DFT results

Compound  Symmetry  Functional  Theoretical direct gap Eg^dir [eV]  Theoretical band gap including spin-orbit coupling [eV]
CuInSiS4  #82  HSE06  2.80  2.71
Zn4P6N12S  I-43m  HSE06  5.98  5.83